Calculations on Ta₂ZrVGe₂ (space group No. 107) with DFT (LDA) yield a density of electronic states g(E) within roughly 0.2 eV on either side of the Fermi level of 0.583 states/eV per atom.
Calculations on TiLaSiGe₂ (space group No. 119) (on the lattice of LaTiAlGe2) with SCAN yield a density of electronic states g(E) within roughly 0.2 eV on either side of the Fermi level of 0.904 states/eV per atom.